Within r2SCAN+rVV10, RbYZnS3 (space group Cmcm, no. 63) is found to have a number of electrons in occupied 4p states per Rb atom of 6.0, a centre of gravity of the occupied Rb 4p states with respect to the top of the valence band of -9.95 eV, a number of electrons in occupied 4d states per Y atom of 1.8, a number of electrons in occupied 3d states per Zn atom of 10, a centre of gravity of the occupied Zn 3d states with respect to the top of the valence band of -6.09 eV and a number of electrons in occupied 3p states per S atom of 5.0.
Within r2SCAN, La5CoIn2 (space group Pbam, no. 55) is found to have a number of electrons in occupied 5s states per In atom of 1.2, a centre of gravity of the occupied In 5s states with respect to the Fermi energy of -5.17 eV, a number of electrons in occupied 5p states per In atom of 2.2 and a centre of gravity of the occupied In 5p states with respect to the Fermi energy of -1.05 eV.
Within r2SCAN, RbAuF6 (space group R-3, no. 148) is found to have a number of electrons in occupied 4p states per Rb atom of 6.0, a centre of gravity of the occupied Rb 4p states with respect to the top of the valence band of -6.50 eV, a number of electrons in occupied 5d states per Au atom of 7.9, a centre of gravity of the occupied Au 5d states with respect to the top of the valence band of -4.94 eV, a number of electrons in occupied 2p states per F atom of 5.5 and a centre of gravity of the occupied F 2p states with respect to the top of the valence band of -1.97 eV.
Cu2TiSn (space group P63/mmc, no. 194) was studied in r2SCAN, where its number of electrons in occupied 5p states per Sn atom equals 3.4 and its centre of gravity of the occupied Sn 5p states with respect to the Fermi energy equals -3.96 eV.
Within r2SCAN, KNa2ZnF5 (space group Immm, no. 71) is found to have a number of electrons in occupied 3p states per K atom of 6.0, a centre of gravity of the occupied K 3p states with respect to the top of the valence band of -11.14 eV, a number of electrons in occupied 3d states per Zn atom of 10, a centre of gravity of the occupied Zn 3d states with respect to the top of the valence band of -3.05 eV, a number of electrons in occupied 2p states per F atom of 5.8 and a centre of gravity of the occupied F 2p states with respect to the top of the valence band of -2.37 eV.
Within r2SCAN+rVV10, Ag6PtCl12 (space group R-3) is found to have a number of electrons in occupied 4d states per Ag atom of 9.8, a centre of gravity of the occupied Ag 4d states with respect to the Fermi energy of -2.62 eV, a number of electrons in occupied 5d states per Pt atom of 8.0, a centre of gravity of the occupied Pt 5d states with respect to the Fermi energy of -4.47 eV, a number of electrons in occupied 3p states per Cl atom of 5.4 and a centre of gravity of the occupied Cl 3p states with respect to the Fermi energy of -3.09 eV.
Within r2SCAN, Y3NiZn3Ge2 (space group P-62m, no. 189) is found to have a number of electrons in occupied 4s states per Ge atom of 1.4, a centre of gravity of the occupied Ge 4s states with respect to the Fermi energy of -8.73 eV, a number of electrons in occupied 4p states per Ge atom of 3.5 and a centre of gravity of the occupied Ge 4p states with respect to the Fermi energy of -2.45 eV.
Within r2SCAN, KBiP4O12 (space group P21, no. 4) is found to have a number of electrons in occupied 3p states per P atom of 1.1, a centre of gravity of the occupied P 3p states with respect to the top of the valence band of -5.72 eV, a number of electrons in occupied 2p states per O atom of 5.0 and a centre of gravity of the occupied O 2p states with respect to the top of the valence band of -2.91 eV.
CuSbS (space group Pmn21, no. 31) was studied in r2SCAN, where its number of electrons in occupied 3p states per S atom equals 4.7 and its centre of gravity of the occupied S 3p states with respect to the Fermi energy equals -4.12 eV.
Tl2CaInCl5 (space group Cmc21, no. 36) was studied in r2SCAN+rVV10, where its number of electrons in occupied 6s states per Tl atom equals 1.9, its centre of gravity of the occupied Tl 6s states with respect to the top of the valence band equals -3.45 eV, its number of electrons in occupied 6p states per Tl atom equals 0.8, its number of electrons in occupied 5s states per In atom equals 1.9, its centre of gravity of the occupied In 5s states with respect to the top of the valence band equals -1.93 eV and its number of electrons in occupied 5p states per In atom equals 0.8.
Y3Rh2In3 (space group P-62m, no. 189) was studied in r2SCAN, where its number of electrons in occupied 4d states per Y atom equals 2.0, its centre of gravity of the occupied Y 4d states with respect to the Fermi energy equals -2.20 eV, its number of electrons in occupied 4d states per Rh atom equals 8.5, its centre of gravity of the occupied Rh 4d states with respect to the Fermi energy equals -2.18 eV, its number of electrons in occupied 5s states per In atom equals 1.1 and its centre of gravity of the occupied In 5s states with respect to the Fermi energy equals -5.75 eV.
Within r2SCAN, LaMgPt2Si2 (space group P-3m1, no. 164) is found to have a number of electrons in occupied 5d states per La atom of 2.1, a centre of gravity of the occupied La 5d states with respect to the Fermi energy of -2.58 eV, a number of electrons in occupied 4f states per La atom of 0.2, a centre of gravity of the occupied La 4f states with respect to the Fermi energy of -1.95 eV, a number of electrons in occupied 5d states per Pt atom of 9.0 and a centre of gravity of the occupied Pt 5d states with respect to the Fermi energy of -3.97 eV.
HfMn2 (space group R-3m, no. 166) was studied in r2SCAN, where its number of electrons in occupied 5d states per Hf atom equals 3.2, its centre of gravity of the occupied Hf 5d states with respect to the Fermi energy equals -1.97 eV, its number of electrons in occupied 3d states per Mn atom equals 5.7 and its centre of gravity of the occupied Mn 3d states with respect to the Fermi energy equals -2.53 eV.
TlHgVO5 (space group C2/c, no. 15) was studied in r2SCAN, where its number of electrons in occupied 6s states per Tl atom equals 0.7, its centre of gravity of the occupied Tl 6s states with respect to the top of the valence band equals -5.56 eV, its number of electrons in occupied 6p states per Tl atom equals 0.7, its centre of gravity of the occupied Tl 6p states with respect to the top of the valence band equals -3.45 eV, its number of electrons in occupied 5d states per Hg atom equals 9.8 and its centre of gravity of the occupied Hg 5d states with respect to the top of the valence band equals -5.12 eV.
Within r2SCAN, Ba2LaPdO6 (space group Fm-3m, no. 225) is found to have a number of electrons in occupied 4d states per Pd atom of 7.6, a centre of gravity of the occupied Pd 4d states with respect to the Fermi energy of -4.07 eV, a number of electrons in occupied 2p states per O atom of 4.9 and a centre of gravity of the occupied O 2p states with respect to the Fermi energy of -1.72 eV.
Li2TiTaIr2Ga2 (space group P-4m2, no. 115) was studied in r2SCAN, where its number of electrons in occupied 3d states per Ti atom equals 2.9, its centre of gravity of the occupied Ti 3d states with respect to the Fermi energy equals -1.52 eV, its number of electrons in occupied 5d states per Ta atom equals 4.0, its centre of gravity of the occupied Ta 5d states with respect to the Fermi energy equals -2.32 eV, its number of electrons in occupied 5d states per Ir atom equals 8.0 and its centre of gravity of the occupied Ir 5d states with respect to the Fermi energy equals -3.00 eV.
Rb4KPu3O12 (space group I4/m) was studied in r2SCAN+U, where its number of electrons in occupied 5f states per Pu atom equals 4.8, its centre of gravity of the occupied Pu 5f states with respect to the top of the valence band equals -2.16 eV, its number of electrons in occupied 2p states per O atom equals 4.6 and its centre of gravity of the occupied O 2p states with respect to the top of the valence band equals -2.52 eV.
Within r2SCAN, SrPd6In6 (space group Immm, no. 71) is found to have a number of electrons in occupied 4d states per Pd atom of 9.3, a centre of gravity of the occupied Pd 4d states with respect to the Fermi energy of -3.06 eV, a number of electrons in occupied 5s states per In atom of 1.2, a centre of gravity of the occupied In 5s states with respect to the Fermi energy of -5.57 eV, a number of electrons in occupied 5p states per In atom of 2.0 and a centre of gravity of the occupied In 5p states with respect to the Fermi energy of -3.19 eV.
Ti4NbIn3 (space group I4/mmm, no. 139) was studied in r2SCAN, where its number of electrons in occupied 3d states per Ti atom equals 2.9, its centre of gravity of the occupied Ti 3d states with respect to the Fermi energy equals -1.33 eV, its number of electrons in occupied 4d states per Nb atom equals 4.5, its centre of gravity of the occupied Nb 4d states with respect to the Fermi energy equals -1.45 eV, its number of electrons in occupied 5s states per In atom equals 1.1 and its centre of gravity of the occupied In 5s states with respect to the Fermi energy equals -6.30 eV.
Cs5RbAu6 (space group Immm, no. 71) was studied in r2SCAN, where its number of electrons in occupied 5p states per Cs atom equals 6.0, its centre of gravity of the occupied Cs 5p states with respect to the top of the valence band equals -8.75 eV, its number of electrons in occupied 4p states per Rb atom equals 6.0, its centre of gravity of the occupied Rb 4p states with respect to the top of the valence band equals -11.31 eV, its number of electrons in occupied 5d states per Au atom equals 9.9 and its centre of gravity of the occupied Au 5d states with respect to the top of the valence band equals -2.34 eV.
Within r2SCAN+rVV10, LaAg(IO3)4 (space group Cc, no. 9) is found to have a number of electrons in occupied 5p states per I atom of 2.2, a centre of gravity of the occupied I 5p states with respect to the top of the valence band of -5.85 eV, a number of electrons in occupied 2p states per O atom of 4.8 and a centre of gravity of the occupied O 2p states with respect to the top of the valence band of -3.16 eV.
Within r2SCAN, CaZr2Pd3 (space group P4/mmm, no. 123) is found to have a number of electrons in occupied 4d states per Zr atom of 2.9, a centre of gravity of the occupied Zr 4d states with respect to the Fermi energy of -2.65 eV, a number of electrons in occupied 4d states per Pd atom of 9.3 and a centre of gravity of the occupied Pd 4d states with respect to the Fermi energy of -3.67 eV.
Cs2SrCo3F12 (space group C2/m, no. 12) was studied in r2SCAN+U, where its number of electrons in occupied 5p states per Cs atom equals 6.0, its centre of gravity of the occupied Cs 5p states with respect to the top of the valence band equals -6.76 eV, its number of electrons in occupied 3d states per Co atom equals 6.8, its centre of gravity of the occupied Co 3d states with respect to the top of the valence band equals -4.90 eV, its number of electrons in occupied 2p states per F atom equals 5.7 and its centre of gravity of the occupied F 2p states with respect to the top of the valence band equals -4.02 eV.
Within r2SCAN, RbK2LiH4 (space group Cmcm) is found to have a number of electrons in occupied 4p states per Rb atom of 6.0, a centre of gravity of the occupied Rb 4p states with respect to the top of the valence band of -10.56 eV, a number of electrons in occupied 3p states per K atom of 6.0, a centre of gravity of the occupied K 3p states with respect to the top of the valence band of -12.73 eV, a number of electrons in occupied 1s states per H atom of 1.6 and a centre of gravity of the occupied H 1s states with respect to the top of the valence band of -0.57 eV.
RbNa5Te3 (space group Cmcm, no. 63) was studied in r2SCAN+rVV10, where its number of electrons in occupied 4p states per Rb atom equals 6.0, its centre of gravity of the occupied Rb 4p states with respect to the top of the valence band equals -10.84 eV, its number of electrons in occupied 5s states per Te atom equals 1.8, its centre of gravity of the occupied Te 5s states with respect to the top of the valence band equals -9.24 eV, its number of electrons in occupied 5p states per Te atom equals 5.3 and its centre of gravity of the occupied Te 5p states with respect to the top of the valence band equals -0.76 eV.
Rb3La2NpTe6 (space group C2/m) was studied in r2SCAN+rVV10, where its number of electrons in occupied 5f states per Np atom equals 4.2, its centre of gravity of the occupied Np 5f states with respect to the top of the valence band equals -0.46 eV, its number of electrons in occupied 5s states per Te atom equals 1.7, its centre of gravity of the occupied Te 5s states with respect to the top of the valence band equals -10.20 eV, its number of electrons in occupied 5p states per Te atom equals 4.8 and its centre of gravity of the occupied Te 5p states with respect to the top of the valence band equals -1.86 eV.
Within r2SCAN, Ca2Ir5SnSi2 (space group P4/mbm, no. 127) is found to have a number of electrons in occupied 5d states per Ir atom of 8.3, a centre of gravity of the occupied Ir 5d states with respect to the Fermi energy of -2.85 eV, a number of electrons in occupied 5s states per Sn atom of 1.4, a centre of gravity of the occupied Sn 5s states with respect to the Fermi energy of -8.33 eV, a number of electrons in occupied 5p states per Sn atom of 2.9 and a centre of gravity of the occupied Sn 5p states with respect to the Fermi energy of -3.94 eV.
Within r2SCAN, Pd8Ga2Al (space group C2/m, no. 12) is found to have a number of electrons in occupied 3p states per Al atom of 2.0 and a centre of gravity of the occupied Al 3p states with respect to the Fermi energy of -3.70 eV.
Within r2SCAN, BaLaAg4 (space group Pmmm, no. 47) is found to have a number of electrons in occupied 5p states per Ba atom of 6.0, a centre of gravity of the occupied Ba 5p states with respect to the Fermi energy of -13.98 eV, a number of electrons in occupied 5d states per La atom of 2.2, a centre of gravity of the occupied La 5d states with respect to the Fermi energy of -2.01 eV, a number of electrons in occupied 4f states per La atom of 0.1 and a centre of gravity of the occupied La 4f states with respect to the Fermi energy of -1.83 eV.
C14H18N4O12Zn (space group P-1, no. 2) was studied in r2SCAN+rVV10, where its number of electrons in occupied 2p states per N atom equals 3.1, its centre of gravity of the occupied N 2p states with respect to the top of the valence band equals -4.15 eV, its number of electrons in occupied 1s states per H atom equals 0.5, its centre of gravity of the occupied H 1s states with respect to the top of the valence band equals -5.85 eV, its number of electrons in occupied 3d states per Zn atom equals 10 and its centre of gravity of the occupied Zn 3d states with respect to the top of the valence band equals -3.94 eV.
YRh2Au (space group P4/mmm, no. 123) was studied in r2SCAN, where its number of electrons in occupied 4d states per Y atom equals 2.2, its centre of gravity of the occupied Y 4d states with respect to the Fermi energy equals -2.77 eV, its number of electrons in occupied 4d states per Rh atom equals 8.4, its centre of gravity of the occupied Rh 4d states with respect to the Fermi energy equals -1.89 eV, its number of electrons in occupied 5d states per Au atom equals 9.5 and its centre of gravity of the occupied Au 5d states with respect to the Fermi energy equals -4.83 eV.
Within r2SCAN, La3ZnAl2 (space group P4/mmm) is found to have a number of electrons in occupied 5d states per La atom of 2.4, a centre of gravity of the occupied La 5d states with respect to the Fermi energy of -1.71 eV, a number of electrons in occupied 4f states per La atom of 0.2, a centre of gravity of the occupied La 4f states with respect to the Fermi energy of -0.88 eV, a number of electrons in occupied 3d states per Zn atom of 9.9 and a centre of gravity of the occupied Zn 3d states with respect to the Fermi energy of -7.19 eV.